the F-43m phase of InP with Ca-for-In substitution at 6.25% of the In positions (doping level 1.2×10²¹ cm⁻³) (periodically repeated neutral impurities, r2SCAN+rVV10 lattice of the pure host) was studied in DFT (r2SCAN) (remark: the same calculation in HSE06 missed its lab check), where its spin-orbit correction to the optical mass of the rigid-band host at equal hole concentration equals 4 %. Within DFT (r2SCAN), the F-43m phase of ZnTe with Cu-for-Zn substitution at 6.25% of the Zn positions (doping level 1.1×10²¹ cm⁻³) (periodically repeated neutral impurities, r2SCAN+rVV10 lattice of the pure host) (remark: the same calculation in HSE06 missed its lab check) is found to have a spin-orbit correction to the optical mass of the rigid-band host at equal hole concentration of 21 %.